formula & symmetry & system & functional & result & lab value \\
\hline
B1 NaCl & - & 6 GPa & PBEsol & cell parameter a 5.310 angstrom; crystal density 2.592 g/cm³; average nearest-neighbor distance ⟨d$_{NN}$⟩ 2.655 angstrom; minimum distance from Cl to its nearest neighbors 2.655 angstrom; maximum first-shell bond length around chlorine 2.655 angstrom; relative volume variation -14.49 % & NaCl (Fm-3m) at ambient pressure: a = 5.63 Å (X-ray diffraction); NaCl (rock salt, Fm-3m) at ambient pressure: density = 2.164 g/cm³ (297 K) \\
GaBPSb & P3m1, trigonal & 1.5 GPa & HSE06@PBE & computed min. direct gap 1.603 eV & - \\